Formula & Space group & Functional & Real part of the dielectric function at 633 nm & Dielectric loss factor ε″ at 633 nm wavelength \\
\hline
Ca$_2$Pd$_4$Ga$_3$Sn & #115 & r2SCAN & -15 & 11 \\